First-principles data

The reaction imidazole* → imidazole at a full inhibitor layer of imidazole (bound by imidazole + OH* → C3H3N2* + H2O; 3.3 per nm²) on OH-terminated amorphous HfO2 (6.7 OH nm⁻²) (1.19 nm² cell) was studied in HSE06-D3(BJ)//r²SCAN+rVV10 (remark: r2SCAN+rVV10 missed its lab check on layers' densities and losses; one patch of a glass that a learned potential made), where its reaction energy (to the separated products) equals 1.82 eV.